Calculated properties

RPBE on rescaled r2SCAN geometries run on additional Cl atom in a-Ru80P20, average over simulation cells, lowest-energy site half occupied, in equilibrium with Cl2 treated as an ideal gas (remark: not checked against measurements; a most stable site has a host atom moved to another place, and a lower one may have been missed; a site's energy may be too low, if the glass itself settled; a learned potential made the glass) finished: log10 gas pressure (bar, 25 °C) = 78.7, log10 gas pressure (bar, 100 °C) = 64.8, log10 gas pressure (bar, 400 °C) = 40.0